{"compound": "Cl replacing N in the TiN(001) / a-HfO₂ / TiN(001) stack with 5.2 O atoms per nm² in excess", "system": "electrode termination layer at interface 1, bonded to 1 Hf and 5 Ti atoms, sheet density 8.6×10¹³/cm²", "method": "hybrid DFT (HSE06)", "remark": "one site in one model; includes another atom's leaving its site", "Bader partial charge of Cl [e]": -0.76}